DFT results

Crystal & Space group & System & Functional & Remark & Result \\
\hline
ordered GeSe$_{0.25}$S$_{0.75}$ & P$\bar{1}$, triclinic & tungsten-on-germanium substitution, ordered alloy, Wyckoff site 2i with 3 S neighbors at an average distance of 2.44 Å, chemical potentials of the pure elements & HSE06 & a hybrid suits this metal reservoir poorly; not checked against measurements & defect formation energy E^f for a mid-gap Fermi level 1.71 eV; q minimizing the formation energy E$_{f}$(q) at E$_{F}$ = E$_{g}$/2 above the VBM 0.00 e; defect formation energy of the +1 charge state for E$_{F}$ at the valence band edge 0.91 eV; defect formation energy of the 0 charge state for E$_{F}$ at the valence band edge 1.71 eV; defect formation energy of the -1 charge state for E$_{F}$ at the valence band edge 2.79 eV; defect formation energy of the -2 charge state for E$_{F}$ at the valence band edge 4.11 eV \\
RuCp2 adsorbed on Ru(10-15) precovered with 8.9 O per nm² & - & 1.69 nm² cell & RPBE//rev-vdW-DF2 & the same calculation in rev-vdW-DF2 missed its lab check on clean surfaces; the layer rearranges into a higher form than its reference, and a lower one may exist; an adsorbate's ring lies on the surface, and has nearly left its metal; the layer has a lower arrangement that the search missed; the search may have missed a lower arrangement of the layer & adsorption energy E$_{ads}$ (negative = bound) 1.15 eV \\
wurtzite aluminum nitride & P6$_{3}$mc, hexagonal & antimony-on-nitrogen substitution, charge -1, spin 1/2, about Cs symmetry, nucleus: N with 4 Al at 1.86 to 1.93 Å, 1.93 Å from the atom with the most spin & r2SCAN on HSE06 geometries & - & e²Qq/h (¹⁴N) -0.73 MHz; net unpaired spin inside the atomic Voronoi polyhedron 0.038 electrons \\
alpha-alumina & R$\bar{3}$c, rhombohedral & complex formed by a hafnium-on-aluminum substitution and a hafnium-on-aluminum substitution, charge -1, spin 1/2, about Ci symmetry, nucleus: Al with 6 O at 1.85 to 1.99 Å, 3.57 Å from the atom with the most spin, mean of 2 alike & HSE06 & the isotropic part lacks core polarization & aluminum-27 A-tensor principal value closest to zero 8.54 MHz; intermediate-magnitude principal value of the ²⁷Al hyperfine tensor 8.56 MHz; largest-magnitude principal component of A(²⁷Al) 10.3 MHz \\
tetragonal hafnium oxide & - & carbon at an interstitial site & DD-RSH-CAM & - & minimum C–O interatomic distance in charge state -2 1.42 Å \\
tetragonal (P42/nmc) HfO2 with uncompensated vacancies on 3.12% of the O sites & - & clamped to the polar phase's (111) plane at +2% biaxial strain, in its own lowest orientation, Hf32O62 cell & HSE06 on r2SCAN+rVV10 geometries & not checked against measurements; the tetragonal cell is distorted, and is tetragonal only on average & offset of the highest occupied level from that of the polar Pca2_1 film, aligned at the anions 0.16 eV; E$_{CBM}$ − E$_{CBM}$(polar Pca21 film), aligned at the anions 0.16 eV \\
β-silicon nitride & - & complex formed by an aluminum-on-silicon substitution and a hafnium-on-silicon substitution, charge 0, spin 1/2, about Cs symmetry, nucleus: Si with 4 N at 1.71 to 1.72 Å, 1.72 Å from the atom with the most spin & r2SCAN on HSE06 geometries & the isotropic part lacks core polarization & ²⁹Si Fermi contact term 23.7 MHz; axial component b of the ²⁹Si hyperfine tensor (A∥ = a + 2b) 0.33 MHz \\
AlP (F-43m) with S replacing 3.12% of the P atoms (7.6×10²⁰ cm⁻³) & - & periodic dopants in the neutral charge state, lattice vectors of the r2SCAN-relaxed undoped host, spin-orbit effects omitted & LAK on r2SCAN geometries & not checked against measurements & Fermi energy measured from the bottom of the conduction band 0.311 eV \\
hydroxylated hexagonal La$_{2}$O$_{3}$(0001) at a coverage of 10.0 OH per nm² & - & band of the Hf-O stretch of O bonded to Hf and three La (mixed with the La-O stretch of O bonded to Hf and three La; one mode per cell) at the reacting site after the step O-H* + HfCl4 → O-HfCl3* + HCl, 1.2 nm² supercell & r2SCAN+rVV10 & one of several forms of this termination; the product may have lower forms & avg. bond length (stretching bonds) 1.951 Å; longitudinal Cartesian force constant between the bonded atoms 15.9 eV/Å²; weight of the assigned motion in the band 56 % \\
outward B diffusion at Al$_{3}$Ti(110) (Al-terminated) & - & B_sub → B_ads at 1.4 atoms nm⁻², minimum-energy sites, subsurface site taken within the first 2.15 Å & rev-vdW-DF2 & not checked against measurements; the highest saddle may be that of a move along the surface & ZPE correction to E$_{a}$ -0.05 eV \\
non-polar orthorhombic (Pbcn) Hf0.5Zr0.5O2 with Y on 3.12% of the cation sites and H on 1.56% of the anion sites & - & stress-free, one quasi-random Zr16Hf15YO63H cell & r2SCAN+rVV10 & - & Q$_{Bader}$(Y), mean 2.24 e; Q$_{Bader}$(Hf), mean 2.73 e; Q$_{Bader}$(Zr), mean 2.70 e; Q$_{Bader}$(O), mean -1.36 e; Q$_{Bader}$(H), mean -0.66 e \\
pre-reaction complex of the gas-phase ligand exchange TaH(CH$_{3}$)$_{2}$Cl$_{2}$ + BH$_{3}$ → TaH$_{2}$(CH$_{3}$)Cl$_{2}$ + BH$_{2}$CH$_{3}$ & - & total electron spin 0 & ωB97X-D3(BJ) & - & length of the Ta–C bond that is cleaved in the reaction 2.16 Å; bond order (Mayer) of the Ta–C bond broken on going from reactants to products 1.13; length of the B–H bond that is cleaved in the reaction 1.26 Å; bond order (Mayer) of the B–H bond broken on going from reactants to products 0.61; Ta–H separation for the bond created by the reaction 2.03 Å; MBO of the Ta–H bond that forms in the reaction 0.32 \\
Si–Si bond scission by OH⁻ in water for the silicon model cluster Si(OH)$_{3}$–SiF$_{3}$ & - & associative attack at 1 molar etchant, with 3 more water molecules included explicitly & ωB97M-V/C-PCM//B3LYP-D4 & this method missed its lab check; in ωB97M-V/SMD it lies below a neighboring minimum, so is no barrier from that side & G(TS3, 2 H transfers) − ΣG(isolated reactants) at 25 °C -15.2 kJ/mol \\
amorphous In-Zn oxide (In:Zn = 2:1) & - & O atom (bonded to 4 In; 3.95 Å from the defect) at interstitial H (charge +1; as a hydroxyl; nearest metals In at 2.6 Å, Zn at 2.6 Å, In at 2.7 Å, In at 2.7 Å and In at 3.0 Å) & r²SCAN & such values missed their lab check; a learned potential made the glass; includes a lasting rearrangement of the glass & electric quadrupole coupling constant C_Q of the O-17 nucleus 2.67 MHz; η$_{Q}$ 0.64 \\
4H-silicon carbide & - & complex formed by an aluminum-on-silicon substitution and a boron-on-carbon substitution, 4H polytype, charge -1, spin 1/2, on the hexagonal site of Si and the quasi-cubic site of C, about Cs symmetry, nucleus: Si with 3 C at 1.89 to 1.91 Å and 1 B at 1.91 Å, 1.91 Å from the atom with the most spin, mean of 2 alike & HSE06 & the isotropic part lacks core polarization & ²⁹Si A-tensor principal component of least magnitude 14.5 MHz; ²⁹Si hyperfine parameter A$_{2}$ (principal values ordered by magnitude) 20.4 MHz; silicon-29 hyperfine interaction along the principal axis of strongest coupling 22.6 MHz \\
a single F adatom on monolayer 1T-HfS2 & - & - & transition-state theory on r2SCAN+rVV10 & this method missed its lab check on barriers; may depend on the cell and k-mesh & per-path rate constant for hopping in the lowest-barrier direction at 25 °C 0.034 s⁻¹; per-path rate constant for hopping in the lowest-barrier direction at 100 °C 24 s⁻¹; per-path rate constant for hopping in the lowest-barrier direction at 250 °C 41000 s⁻¹; per-path rate constant for hopping in the lowest-barrier direction at 400 °C 2.6e+06 s⁻¹ \\
zinc-blende gallium arsenide & - & complex formed by a carbon-on-arsenic substitution and an arsenic vacancy, defect charge -1, electron spin 1/2, point symmetry ~C1 & r2SCAN on HSE06 geometries & this charge is never the stable one & total spin-up minus spin-down population of the As atoms 0.35 electrons; total spin-up minus spin-down population of the C atoms 0.00 electrons; total spin-up minus spin-down population of the Ga atoms 0.65 electrons \\
an O vacancy near the interface of HfO2/SiO2 on Si(001) & - & 0.1 Å into the amorphous SiO2 from interface 1, the upper (001) face of Si against SiO2 & r²SCAN & one site in one model; shallow levels aren't counted & charge state of lowest formation energy over the whole Si band gap 0.00 e \\
gas-phase reaction InMe2(GeH3) → InMe2 + GeH3 & - & - & a collision-limit estimate on r2SCAN-D4//PBE0-D3(BJ) & not checked against measurements & upper limit of log10 k∞ (k∞ in s⁻¹) at 200 °C -8.8; upper limit of log10 k∞ (k∞ in s⁻¹) at 300 °C -4.2; upper limit of log10 k∞ (k∞ in s⁻¹) at 400 °C -1.0 \\
a-Ga-Zn-O (cation ratio Ga:Zn = 1:5) & - & O atom (neighbours Zn at 1.79 Å (which has 3 O), Zn at 1.91 Å (4 O), Zn at 1.91 Å (4 O); 3.02 Å from the defect) at an O vacancy (charge 0; the missing O was bonded to 1 Ga and 2 Zn; nearest metals Ga at 1.5 Å, Zn at 1.5 Å, Zn at 2.2 Å, Zn at 3.2 Å and Zn at 3.6 Å) & HSE06 on r2SCAN geometries & such values missed their lab check; a learned potential made the glass & electric quadrupole coupling constant C_Q of the O-17 nucleus 3.76 MHz; η$_{Q}$ 0.79 \\
amorphous In-Zn oxide (In:Zn = 5:1) & - & In atom (bonded to 5 O; 3.51 Å from the defect) at interstitial H (charge +1; as a hydroxyl; nearest metals Zn at 2.5 Å, In at 2.6 Å, In at 2.6 Å, In at 3.0 Å and Zn at 3.2 Å) & LAK on r2SCAN geometries & such values missed their lab check, which had only other elements; a learned potential made the glass & C_Q(¹¹⁵In) 115 MHz \\
hydroxylated rutile SnO2(110), with 4.7 terminal OH and 4.7 bridging OH per nm² & - & reaction O-SnCl3* + H2O → O-SnCl2(OH)* + HCl (co-reactant's ligand exchange; following O-H* + SnCl4 → O-SnCl3* + HCl; the grafted Sn is bonded to one O and one OH of the surface), 1.29 nm² cell & r2SCAN+rVV10 & not checked against measurements; sensitive to the slab's thickness & precursor-state adsorption energy before reaction (negative = bound) -0.80 eV; E(separated products) − E(separated reactants) 0.51 eV; best-site reaction energy including product desorption, from separated reactants to separated products (best of the sites found) 0.30 eV; pre-desorption reaction energy, from separated reactants to adsorbed products 0.11 eV; desorption energy of the gaseous product 0.40 eV \\
RhSi & P213 & cleavage on the (110) plane, B20 structure, cut between atomic planes 0.44 Å apart, with Si outermost on both sides & r²SCAN & not checked against measurements & relaxed W$_{sep}$ (1×1 cell, total for the two surfaces) 3.27 J m⁻²; unrelaxed work of separation (both surfaces combined) 3.65 J m⁻²; peak tensile stress in unrelaxed cleavage 30.0 GPa; opening δ at σ$_{max}$ 0.5 Å; unrelaxed work of separation per bond broken 0.32 eV \\
pristine RuAl(110) & - & ordered monolayer of the carboxylic acid C7HF5O2 (R-COOH → RCOO* + ½ H2, R = pentafluorophenyl), areal density 2.66 nm⁻², 1-molecule supercell & rev-vdW-DF2 & this kind of calculation missed its lab check; r2SCAN+rVV10's magnetism here may be an artefact & d$_{SAM}$ (top uncoated-surface atom to top adsorbate atom, excl. H) 8.4 Å \\
aqueous HF-assisted peracetic acid oxidation of the Si-H bond of Si(GeH$_{3}$)$_{3}$-H, a cluster model for SiGe & - & 3 extra explicit H2O, preassociated etchant at 1 mol/L, concerted oxidation & ωB97M-V/SMD//B3LYP-D4 & this method missed its lab check & E$_{elec}$(RC) rel. to isolated reactants -35.6 kJ/mol; electronic energy of the transition state relative to the separated reactants (Si-O forms, H-O forms, Si-H breaks, O-O breaks and 4 H transfers) 90.5 kJ/mol; electronic energy ΔE of the product complex referenced to the free reactants -441.3 kJ/mol \\
beta-gallium oxide & - & complex formed by a chlorine-on-oxygen substitution and an iron-on-gallium substitution, charge +1, spin 5/2, on the O site with 3 Ga at a mean 1.91 Å and the Ga site with 6 O at a mean 2.00 Å, about C1 symmetry, nucleus: O with 3 Ga at 1.87 to 2.13 Å and 1 Fe at 1.94 Å, 1.94 Å from the atom with the most spin & HSE06 & - & PAW-sphere p spin population of the atom 0.107 electrons \\
an O vacancy near the interface of monoclinic HfO2(001) on amorphous SiO2 & - & 2.2 Å into the amorphous SiO2 from interface 1, total charge 0, reaction: among the atoms of Si-Si + NH3, a step that breaks Si-Si and N-H and forms Hf-O, Hf-N, Hf-O, Si-O and Si-H & RPBE & one path at one site in one model; a more direct path may be much lower; not checked against measurements & energy of the transition state with respect to the neutral site plus free NH$_{3}$ 1.36 eV \\
dissociation of adsorbed H$_{2}$O to adsorbed OH and H on Mo(110) with 2.3 preadsorbed acetylacetonate ligands per nm² & - & 1.75 nm² cell, acac: acetylacetonate & RPBE//rev-vdW-DF2 & not checked against measurements; the layer rearranges into a lower form than its reference; the layer has a lower arrangement that the search missed & reaction energy at infinite separation of the adsorbed species -0.75 eV \\
amorphous mixed oxide of indium, gallium and zinc in the atomic proportions 3:2:1 & - & Zn atom (bonded to 4 O; 2.94 Å from the defect) at an O vacancy (charge +2; the missing O was bonded to 2 In, 1 Ga and 1 Zn; nearest metals In at 2.4 Å, In at 2.5 Å, Ga at 2.6 Å, Zn at 2.9 Å and Zn at 3.0 Å) & r²SCAN & not checked against measurements; a learned potential made the glass; without the cell's charged background, about 0.2 eV higher per unit of positive charge; with the core hole its sign may differ & initial-state chemical shift of the Zn 1s binding energy from its mean in the defect-free film 0.04 eV; defect-induced initial-state shift in the Zn 1s binding energy of the same atom 0.18 eV \\
aqueous GeH-Ge at a corner of a ten-atom cage cut from germanium and capped with H, as on a (111) face & - & initial state, bond at the dash not yet attacked & ωB97M-V/SMD//B3LYP-D4 & - & Wiberg bond index of the Ge–Ge bond to the leaving group 0.98; intrinsic atomic orbital partial charge on the central germanium atom 0.04 e; leaving Ge atom charge (IAO) 0.17 e; highest occupied orbital eigenvalue ε$_{H}$ -8.899 eV; energy of the lowest unoccupied molecular orbital (which may be diffuse) 0.932 eV \\
silicon & Fd$\bar{3}$m, cubic & substitutional V on the Si site at a perfect screw dislocation, Burgers vector 1/2⟨110⟩, line along ⟨110⟩, core structure: glide set, reconstructed with a double period, one defect per 15.4 Å of line & r²SCAN & - & d$_{NN}$(V), bulk, q = -1 2.43 Å; Löwdin charge of V in the bulk, charge state -1 0.72 e; m$_{Hirshfeld}$(V) in the bulk, q = -1 1.90 Bohr magnetons \\
bare (110) surface of rutile GeO$_{2}$ & - & etch step PF3(g) → F (on 1 Ge) + PF2 (on 1 O) (PF3 breaking its P-F bond), 1.07 nm² supercell & HSE06-D3(BJ)//r2SCAN+rVV10 & not checked against measurements; sensitive to the slab's thickness & adsorption energy of the pre-reaction complex (negative if exothermic) -0.76 eV; product energy relative to the separated reactants -1.43 eV \\